First-principles data

Formula & Method & Remark & Result \\
\hline
tetragonal HfSiS(001) on top of monoclinic calcium orthovanadate (100) & r2SCAN+rVV10 & this method failed a lab check: work of separation & work of separation 0.80 J/m2 \\
bcc tantalum(100) on top of cubic LuMg(100) & r2SCAN+rVV10 & - & work of separation 2.84 J/m2; minimum interfacial distance 2.94 Å; ΔΦ (film relative to the substrate) 0.65 eV \\
GaAs0.375Sb0.625/In0.4375Al0.5625As on InP(110) & HSE06+SOC & - & CBM of the second layer relative to the first layer 0.020 eV; VBM of the first layer relative to the second layer 0.833 eV; computed bandgap of the first layer 0.645 eV; computed bandgap of the second layer 1.497 eV \\
tetragonal platinum(II) sulfide (101)/silica(001) [P4₁2₁2] heterojunction & r2SCAN+rVV10 with HSE06 band edges & - & VBM of the film relative to the substrate 3.51 eV; CBM of the film relative to the substrate -2.47 eV \\
tetragonal KInTe₂(100) on top of stannite Cu₂CdSnTe₄(101) & r2SCAN+rVV10 & - & work of separation 0.40 J/m2; minimum interfacial distance 2.56 Å; potential step due to the interface dipole -0.44 eV \\
cubic scandium trialuminide (100) on top of tetragonal Mn₃Ga(001) & r2SCAN+rVV10 & - & work of separation 3.60 J/m2; minimum interfacial distance 2.55 Å; ΔΦ (film relative to the substrate) 0.27 eV \\
Sr5Ge3 on 3C-SiC(001) & r2SCAN with HSE06 band edges & this method failed its lab check & φBn 0.75 eV; φBp 1.47 eV \\
P63/mmc Er(0001) on P63mc AlN(0001)A & r2SCAN+rVV10 & - & minimum interfacial distance 2.23 Å; potential step due to the interface dipole 0.32 eV \\
L12 VIr₃(110) on top of cubic lead selenide (110) & r2SCAN+rVV10 & this method failed a lab check: work of separation & work of separation 2.33 J/m2 \\
Mn₃Nb/a-HfO₂ & r²SCAN & a learned potential made the glass; this method failed a lab check: effective work function on HfO₂ & metal gate effective work function 3.864 eV \\
single-layer tungsten diselenide supported on cadmium(10-10) & r2SCAN+rVV10 & - & change in vacuum level upon adsorption of the 2D material 0.021 eV \\
rutile iridium oxide (100) on top of orthorhombic zinc silicon nitride (010) & r2SCAN+rVV10 & this method failed a lab check: work of separation & work of separation 2.35 J/m2 \\